* tetragonal ScRhCuSi₂ (space group I-4m2): r2SCAN reflectance trough wavelength 420 nm, reflectance R(λ_dip) 37 %
* orthorhombic SrCoSi₂ (space group Cmcm): r2SCAN reflectance trough wavelength 490 nm, reflectance R(λ_dip) 33 %
* cubic Tm₄Os₇Ge₆ (space group Im-3m): r2SCAN reflectance trough wavelength 420 nm, reflectance R(λ_dip) 40 %
* Ta2RhGa3 (space group P63/mmc): r2SCAN reflectance trough wavelength 540 nm, reflectance R(λ_dip) 46 %
* LaMgPt2Al (space group I-4m2): r2SCAN reflectance trough wavelength 450 nm, reflectance R(λ_dip) 36 %
* trigonal ordered Sr₀.₅Ca₀.₅CuSi (space group P-3m1): r2SCAN reflectance trough wavelength 740 nm, reflectance R(λ_dip) 60 %
* tetragonal SrCu₉Ge₄ (space group I4/mcm): r2SCAN reflectance trough wavelength 700 nm, reflectance R(λ_dip) 62 %
* orthorhombic PtAu₂Zn₆ (space group Fmmm): r2SCAN reflectance trough wavelength 430 nm, reflectance R(λ_dip) 52 %